formula & space group & method & remark & hole mass (harmonic mean over directions) [m_e] \\
\hline
tetragonal As$_{2}$Mg$_{3}$O$_{2}$Sr$_{2}$ & I4/mmm & PBEsol & doubtful & 0.400 \\